First-principles data

* Ga$_{3}$Mn$_{2}$ [P4/mmm]: r2SCAN meta-GGA shear modulus 55 GPa, modulus of elasticity 133 GPa
* Mn$_{5}$SiO$_{12}$ [P$\bar{1}$]: r2SCAN+U shear modulus 138 GPa, modulus of elasticity 350 GPa
* Ni3Pd4Cu [P4mm]: r2SCAN meta-GGA shear modulus 65 GPa, modulus of elasticity 175 GPa
* Mo$_{4}$Al$_{2}$O$_{9}$ [P$\bar{3}$c1]: r2SCAN+U shear modulus 98 GPa, modulus of elasticity 255 GPa
* Os$_{2}$Al$_{2}$Cu$_{3}$CaO$_{12}$ [Pn$\bar{3}$], no spin: r2SCAN+U shear modulus 112 GPa, modulus of elasticity 289 GPa
* GeS$_{2}$ [P6$_{2}$22]: r2SCAN+rVV10 shear modulus 6 GPa, modulus of elasticity 16 GPa; vs experiment: GeS2 (amorphous): shear modulus = 6.06 GPa (glass, listed for glass transition range), Young's modulus = 20 GPa
* Rb4Ba6Ni5Ir5O30 [P-3m1]: r2SCAN meta-GGA shear modulus 49 GPa, modulus of elasticity 127 GPa
* Al$_{12}$ScNi$_{7}$Be$_{2}$Na$_{2}$O$_{36}$ [P1]: r2SCAN meta-GGA shear modulus 120 GPa, modulus of elasticity 301 GPa
* NiMg$_{6}$NaO$_{8}$ [I4/mmm]: r2SCAN+U shear modulus 112 GPa, modulus of elasticity 273 GPa
* Cu$_{2}$Mn [Pmma]: r2SCAN meta-GGA shear modulus 51 GPa, modulus of elasticity 136 GPa
* theta-TaN: r2SCAN meta-GGA shear modulus 258.1 GPa, modulus of elasticity 625 GPa; vs experiment: TaN (hexagonal): Young's modulus = 590 GPa
* NiSc [Pm$\bar{3}$m]: r2SCAN meta-GGA shear modulus 49 GPa, modulus of elasticity 129 GPa
* PtCs$_{2}$I$_{6}$ [Fm$\bar{3}$m]: r2SCAN+rVV10 shear modulus 8 GPa, modulus of elasticity 20 GPa
* Ga$_{2}$Mn$_{3}$Li$_{4}$Te$_{9}$ [C2]: r2SCAN meta-GGA shear modulus 6 GPa, modulus of elasticity 16 GPa
* Au$_{3}$HSe$_{2}$O$_{8}$ [C2/m]: r2SCAN meta-GGA shear modulus 11 GPa, modulus of elasticity 28 GPa
* Nb$_{2}$BaKO$_{6}$ [Fm$\bar{3}$m]: r2SCAN meta-GGA shear modulus 114 GPa, modulus of elasticity 286 GPa
* CrB-type NiB: r2SCAN meta-GGA shear modulus 121 GPa, modulus of elasticity 317 GPa
* Al$_{8}$FeMn$_{2}$ [Cmcm]: r2SCAN meta-GGA shear modulus 79 GPa, modulus of elasticity 189 GPa
* SnCo$_{5}$Mn$_{2}$ [P4/mmm]: r2SCAN meta-GGA shear modulus 102 GPa, modulus of elasticity 258 GPa
* IrNiBaRbO$_{6}$ [R$\bar{3}$m]: r2SCAN meta-GGA shear modulus 44 GPa, modulus of elasticity 114 GPa
* moganite-type AlPO$_{4}$ [P2/c]: r2SCAN meta-GGA shear modulus 24 GPa, modulus of elasticity 53 GPa; vs experiment: AlPO4 (α-quartz type, P3121): shear modulus = 33.02 GPa (298 K, Hill average from single-crystal constants, ultrasonic pulse)
* AlCdCaAsS$_{2}$ [R3m]: r2SCAN+rVV10 shear modulus 30.4 GPa, modulus of elasticity 78.7 GPa
* Fe$_{6}$MoTi$_{2}$ [P3m1]: r2SCAN meta-GGA shear modulus 96 GPa, modulus of elasticity 240 GPa
* LuScFe8B2 [P6/mmm]: r2SCAN meta-GGA shear modulus 91 GPa, modulus of elasticity 231 GPa
* EuYBiAuO6 [P1]: r2SCAN meta-GGA shear modulus 44.7 GPa, modulus of elasticity 119 GPa
* Mn$_{2}$TiN [I4/mmm]: r2SCAN meta-GGA shear modulus 102 GPa, modulus of elasticity 245 GPa
* Hg2Cd3SeS4 [I-4m2]: r2SCAN+rVV10 shear modulus 14 GPa, modulus of elasticity 38 GPa
* BaCr2As2 [I4/mmm]: r2SCAN meta-GGA shear modulus 30 GPa, modulus of elasticity 76 GPa
* Ti$_{2}$MgO$_{4}$ [I4$_{1}$/a]: r2SCAN+U shear modulus 66 GPa, modulus of elasticity 174 GPa
* VMgN$_{2}$ [P2/c]: r2SCAN meta-GGA shear modulus 151 GPa, modulus of elasticity 360 GPa
* AlZn$_{2}$LiTe$_{4}$ [I$\bar{4}$2m]: r2SCAN+rVV10 shear modulus 20 GPa, modulus of elasticity 51 GPa
* BiTlRbF$_{6}$ [P2$_{1}$/c]: r2SCAN meta-GGA shear modulus 15 GPa, modulus of elasticity 39 GPa